First-principles data

| formula | space group | theory | heat of formation [eV atom⁻¹] | experiment |
|---|---|---|---|---|
| Cu5Al | Pmmn, orthorhombic | r²SCAN | -0.14 | - |
| Zr3HgN | Pm-3m, cubic | r²SCAN | -0.94 | - |
| SrMg4Se5 | Imm2, orthorhombic | r²SCAN | -1.54 | - |
| Pb2BrCl3 | Pmc21 | r2SCAN+rVV10 | -1.37 | - |
| Cu2FeGaS4 | I-4, tetragonal | r2SCAN+rVV10 | -0.60 | - |
| Sc2Ti3CN4 | R-3m, rhombohedral | GGA-PBEsol | -1.80 | - |
| NiRhIr | Imm2, orthorhombic | GGA-PBEsol | 0.00 | - |
| N3O5F | P1, triclinic | r2SCAN+D4 | -0.29 | - |
| Rb2CaMg(BO3)2 | P-3m1 | HSE | -2.44 | - |
| Ag2HgBr4 | P-42m, tetragonal | r²SCAN | -0.47 | - |
| Mg2CrB6 | P6/mmm, hexagonal | r²SCAN | -0.24 | - |
| BaSrH3 | P3m1, trigonal | r²SCAN | -0.53 | - |
| ZnGa2S4 | P-42m | r²SCAN | -0.89 | - |
| LiLuSn2 | Cmcm, orthorhombic | r²SCAN | -0.34 | - |
| NaPb2BiTe4 | P2/m, monoclinic | r2SCAN+rVV10 | -0.53 | - |
| Ti3TlN | Pm-3m, cubic | r²SCAN | -0.86 | - |
| BaPtH4 | P4/m, tetragonal | r2SCAN+rVV10 | -0.50 | - |
| CaPbTi2O6 | Amm2, orthorhombic | r²SCAN | -2.98 | - |
| Cs3AsO4 | Imm2, orthorhombic | r²SCAN | -1.83 | Cs3AsO4 (phase not stated): formation enthalpy = -1668.5 kJ/mol (298.15 K) |
| La2AcTl | P4/mmm, tetragonal | r2SCAN+rVV10 | -0.29 | - |
| Yb3AlC | Pm-3m, cubic | r²SCAN | -0.21 | - |
| CaMgHg | Pnma | r²SCAN | -0.45 | - |
| SrSiTeO6 | P312, trigonal | r²SCAN | -2.31 | - |
| Re2Pt | P63/mmc, hexagonal | r²SCAN | -0.11 | - |
| TiSnSb | Fmmm, orthorhombic | r²SCAN | -0.30 | - |
| Li2SO4 | I-42m, tetragonal | GGA-PBEsol | -1.97 | Li2SO4 (β, P21/c): formation enthalpy = -343.33 kcal/mol |
| spinel Y2CdS4 | Fd-3m, cubic | r²SCAN | -1.95 | - |
| K2SnI2F2 | I4/mmm, tetragonal | optB86b-vdW | -1.85 | - |
| Li3Pt2H3 | I4/mmm | GGA-PBEsol | -0.46 | - |
| ScZn2Ga3 | P-3m1, trigonal | r²SCAN | -0.30 | - |
| CdZnSb4 | F222 | r2SCAN+rVV10 | -0.01 | - |
| Ba2MgGe2 | P4/mbm, tetragonal | r2SCAN+rVV10 | -0.50 | - |